Computed values

Sr₂In₂O₅ in C2/m, monoclinic, strontium self-interstitial (Srᵢ); r²SCAN with HSE06 band edges (remark: further charges may be stable); unpaired-spin count for q = +2 0.00; unpaired-spin count for q = +1 1
AuGaS2 in Cc, N on S's site, site 4a at 0.26 0.17 0.77; r²SCAN with HSE06 band edges (remark: further charges may be stable); unpaired-spin count for q = 0 1; unpaired-spin count for q = -1 0.00
β-barium fluorozirconate, potassium-for-barium substitution (K_Ba); r²SCAN with HSE06 band edges (remark: further charges may be stable); unpaired-spin count for q = 0 1; unpaired-spin count for q = -1 0.00
tetragonal scheelite bismuth vanadium tetraoxide, nitrogen-for-oxygen substitution (N_O); r²SCAN with HSE06 band edges; unpaired-spin count for q = +3 0.00; unpaired-spin count for q = +2 1; unpaired-spin count for q = +1 0.00; unpaired-spin count for q = -1 0.00